r2SCAN run on monoclinic Ca₂Sr₄Ba (C2/m) finished: average net Bader charge per Ba atom = 0.32 e, average net Bader charge per Sr atom = 0.31 e, average net Bader charge per Ca atom = -0.78 e
r2SCAN run on trigonal TaBiBaO₆ (P3̄1c) finished: average net Bader charge per Ba atom = 1.71 e, average net Bader charge per Bi atom = 2.61 e, average net Bader charge per Ta atom = 3.00 e, average net Bader charge per O atom = -1.22 e
r²SCAN+U run on cubic WNbSr₂O₆ (Fm3̄m) finished: average net Bader charge per Sr atom = 1.65 e, average net Bader charge per Nb atom = 2.76 e, average net Bader charge per W atom = 2.16 e, average net Bader charge per O atom = -1.37 e
r2SCAN run on rhombohedral AlZn₁₆Zr₂ (R3m) finished: average net Bader charge per Zr atom = 1.43 e, average net Bader charge per Zn atom = -0.22 e, average net Bader charge per Al atom = 0.60 e
r²SCAN+U+rVV10 run on triclinic V₆MgO₅F₁₉ (P1) finished: average net Bader charge per Mg atom = 1.80 e, average net Bader charge per V atom = 2.43 e, average net Bader charge per O atom = -0.84 e, average net Bader charge per F atom = -0.64 e
r2SCAN run on cubic NpCaRb₂O₆ (Fm3̄m) finished: average net Bader charge per Rb atom = 0.86 e, average net Bader charge per Ca atom = 1.62 e, average net Bader charge per Np atom = 2.91 e, average net Bader charge per O atom = -1.04 e
r²SCAN+U+rVV10 run on monoclinic MnLiCsI₄ (P2₁/m) finished: average net Bader charge per Cs atom = 0.84 e, average net Bader charge per Li atom = 0.91 e, average net Bader charge per Mn atom = 1.15 e, average net Bader charge per I atom = -0.72 e
r2SCAN run on cubic ZnAg₇ (Fm3̄m) finished: average net Bader charge per Ag atom = -0.04 e, average net Bader charge per Zn atom = 0.30 e
r²SCAN+rVV10 run on monoclinic BiBa (C2/m) finished: average net Bader charge per Ba atom = 1.23 e, average net Bader charge per Bi atom = -1.23 e
r2SCAN run on Ag2ZnAlS4 (I-4) finished: average net Bader charge per Ag atom = 0.49 e, average net Bader charge per Zn atom = 0.97 e, average net Bader charge per Al atom = 2.34 e, average net Bader charge per S atom = -1.07 e
r2SCAN run on scheelite-type lanthanum arsenate finished: average net Bader charge per La atom = 2.30 e, average net Bader charge per As atom = 2.85 e, average net Bader charge per O atom = -1.29 e
r²SCAN+rVV10 run on triclinic CsSb₂Br₇ (P1̄) finished: average net Bader charge per Cs atom = 0.87 e, average net Bader charge per Sb atom = 1.42 e, average net Bader charge per Br atom = -0.53 e
r2SCAN run on cubic TlMgLi₂ (Fm3̄m) finished: average net Bader charge per Li atom = 0.84 e, average net Bader charge per Mg atom = 0.91 e, average net Bader charge per Tl atom = -2.59 e
r2SCAN run on tetragonal NbTiSc (P4/nmm) finished: average net Bader charge per Sc atom = 0.92 e, average net Bader charge per Ti atom = -0.36 e, average net Bader charge per Nb atom = -0.56 e
r2SCAN run on hexagonal Ag₆Y₂Ca (P6/mmm) finished: average net Bader charge per Ca atom = 1.39 e, average net Bader charge per Y atom = 1.67 e, average net Bader charge per Ag atom = -0.79 e
r2SCAN run on Ba6RhPt (R-3) finished: average net Bader charge per Ba atom = 0.72 e, average net Bader charge per Rh atom = -2.20 e, average net Bader charge per Pt atom = -2.09 e
r²SCAN+rVV10 run on VMo2Te6 (C2/m) finished: average net Bader charge per V atom = 1.11 e, average net Bader charge per Mo atom = 0.65 e, average net Bader charge per Te atom = -0.40 e
r²SCAN+rVV10 run on C8H16CuN8Ni (P-1) finished: average net Bader charge per Cu atom = 1.09 e, average net Bader charge per Ni atom = 0.76 e, average net Bader charge per C atom = 0.58 e, average net Bader charge per N atom = -1.28 e, average net Bader charge per H atom = 0.24 e
r2SCAN run on tetragonal Sn₄Cu₃NiSr₂ (P4̄m2) finished: average net Bader charge per Sr atom = 1.39 e, average net Bader charge per Ni atom = -0.46 e, average net Bader charge per Cu atom = -0.43 e, average net Bader charge per Sn atom = -0.26 e
r2SCAN run on tetragonal Al₃Au₄MgBa₂ (P4̄m2) finished: average net Bader charge per Ba atom = 1.27 e, average net Bader charge per Mg atom = 1.48 e, average net Bader charge per Au atom = -2.01 e, average net Bader charge per Al atom = 1.34 e
r2SCAN run on BaPd3Bi2 (C2/m) finished: average net Bader charge per Ba atom = 1.30 e, average net Bader charge per Pd atom = -0.46 e, average net Bader charge per Bi atom = 0.05 e
r2SCAN run on monoclinic CrAgO₄ (P2₁/c) finished: average net Bader charge per Ag atom = 0.90 e, average net Bader charge per Cr atom = 2.15 e, average net Bader charge per O atom = -0.76 e
r²SCAN+rVV10 run on Lu2Te5O13 (P-1) finished: average net Bader charge per Lu atom = 2.28 e, average net Bader charge per Te atom = 2.41 e, average net Bader charge per O atom = -1.28 e
r2SCAN run on tetragonal Zn₄PdLa₂Ge₃ (P4̄m2) finished: average net Bader charge per La atom = 1.52 e, average net Bader charge per Pd atom = -0.84 e, average net Bader charge per Zn atom = 0.07 e, average net Bader charge per Ge atom = -0.83 e